{"formula": "rhombohedral Li2 Na2 O1 Te1", "sg": "R-3m", "xc": "DFT (PBEsol)", "volume [Å³/atom]": 20.2}